Calculated properties

At the PET-OMat-S (machine-learned potential) level, rock salt GeC (-3% biaxial strain in the (001) plane) shows a wavenumber of the lowest-lying optical phonon at the Brillouin zone centre (negative if imaginary) of -245.1 1/cm.